First-principles data

We ran r²SCAN on beryllium-doped cubic BN (space group F-43m), 3.12% B-site substitution, 2.7×10²¹ cm⁻³ (neutral dopants arranged periodically, fixed undoped r2SCAN cell, without spin-orbit interaction) (remark: not checked against measurements) and found that its calculated undoped host band gap is 4.990 eV.
When SiGe (F-43m) at a substitutional O doping level of 7.3×10²⁰ cm⁻³ (Si-site dopant fraction x = 3.12%) (ordered alloy phase, neutral dopant superlattice, r2SCAN cell parameters of the undoped host, 3m symmetry at the dopant, SOC excluded) is calculated with HSE06 on r2SCAN geometries (remark: not checked against measurements), the calculated undoped host band gap is 1.091 eV.
We ran LAK on r2SCAN geometries on Ge-doped α-Ga₂O₃ (R-3c) with 6.25% of the Ga sites substituted (2.6×10²¹ cm⁻³) (neutral dopants arranged periodically, fixed undoped r2SCAN cell, without spin-orbit interaction) (remark: not checked against measurements) and found that its calculated undoped host band gap is 3.833 eV.
We ran TASK on r2SCAN geometries on GaAs (F-43m) at a substitutional P doping level of 6.9×10²⁰ cm⁻³ (As-site dopant fraction x = 3.12%) (neutral dopants arranged periodically, fixed undoped r2SCAN cell, without spin-orbit interaction) (remark: not checked against measurements) and found that its calculated undoped host band gap is 1.550 eV and its calculated doped-supercell band gap (filled to empty bands, sampled k-points) is 1.556 eV.